Te<sub>3</sub>Y<sub>2</sub> (space group R-3, rhombohedral) | r2SCAN+rVV10 | average Bader volume of Y: 16.4 Å3 | average Bader volume of Te: 48.2 Å3
C<sub>14</sub>H<sub>12</sub>Br<sub>2</sub>O<sub>6</sub>Zn (space group C2/c, monoclinic) | r2SCAN+rVV10 | average Bader volume of Zn: 10.2 Å3 | average Bader volume of H: 4.7 Å3 | average Bader volume of C: 10.3 Å3 | average Bader volume of O: 15.5 Å3 | average Bader volume of Br: 36.0 Å3
Ba3WN4 (space group Pmn21) | r2SCAN | average Bader volume of Ba: 28.4 Å3 | average Bader volume of W: 13.6 Å3 | average Bader volume of N: 20.0 Å3
Al<sub>4</sub>Cr<sub>2</sub>O<sub>9</sub> (space group P-3c1, trigonal) | r2SCAN+U | average Bader volume of Al: 3.2 Å3 | average Bader volume of Cr: 7.5 Å3 | average Bader volume of O: 11.7 Å3
IrO<sub>12</sub>Y<sub>6</sub> (space group R-3, rhombohedral) | r2SCAN | average Bader volume of Y: 12.4 Å3 | average Bader volume of Ir: 10.9 Å3 | average Bader volume of O: 14.2 Å3
As<sub>3</sub>La<sub>4</sub>Se (space group I4/mmm, tetragonal) | r2SCAN+rVV10 | average Bader volume of La: 23.1 Å3 | average Bader volume of As: 35.6 Å3 | average Bader volume of Se: 33.4 Å3
FeNi<sub>2</sub>Se<sub>4</sub> (space group C2/m, monoclinic) | r2SCAN | average Bader volume of Ni: 10.8 Å3 | average Bader volume of Fe: 10.8 Å3 | average Bader volume of Se: 23.1 Å3
HgKLiS<sub>2</sub> (space group I-4m2, tetragonal) | r2SCAN | average Bader volume of K: 22.6 Å3 | average Bader volume of Li: 3.6 Å3 | average Bader volume of Hg: 24.7 Å3 | average Bader volume of S: 33.0 Å3
AlZn<sub>7</sub> (space group I4/mmm, tetragonal) | r2SCAN | average Bader volume of Zn: 14.9 Å3 | average Bader volume of Al: 12.6 Å3
F<sub>6</sub>FeNiRb (space group P312, trigonal) | r2SCAN+U | average Bader volume of Rb: 26.9 Å3 | average Bader volume of Ni: 9.0 Å3 | average Bader volume of Fe: 7.3 Å3 | average Bader volume of F: 15.6 Å3
Au<sub>6</sub>Ge<sub>2</sub>Sr (space group C2/m, monoclinic) | r2SCAN | average Bader volume of Sr: 18.3 Å3 | average Bader volume of Au: 22.8 Å3 | average Bader volume of Ge: 16.3 Å3
Rb2KAcCl6 (space group P2_1/c, No. 14) | r2SCAN+rVV10 | average Bader volume of Rb: 29.2 Å3 | average Bader volume of K: 21.0 Å3 | average Bader volume of Ac: 24.4 Å3 | average Bader volume of Cl: 39.0 Å3
MgAu4In (space group Cmmm) | r2SCAN | average Bader volume of Mg: 5.8 Å3 | average Bader volume of Au: 22.1 Å3 | average Bader volume of In: 15.4 Å3
AcCe<sub>2</sub>K<sub>3</sub>Se<sub>6</sub> (space group C2/m, monoclinic) | r2SCAN+rVV10 | average Bader volume of K: 21.9 Å3 | average Bader volume of Ce: 21.7 Å3 | average Bader volume of Ac: 25.8 Å3 | average Bader volume of Se: 41.6 Å3
B<sub>2</sub>CCaPt<sub>2</sub> (space group I4/mmm, tetragonal) | r2SCAN | average Bader volume of Ca: 12.4 Å3 | average Bader volume of Pt: 19.0 Å3 | average Bader volume of B: 5.0 Å3 | average Bader volume of C: 17.2 Å3
BiCuO<sub>6</sub>Te (space group P2/c, monoclinic) | r2SCAN+U | average Bader volume of Cu: 12.6 Å3 | average Bader volume of Bi: 15.8 Å3 | average Bader volume of Te: 8.7 Å3 | average Bader volume of O: 14.5 Å3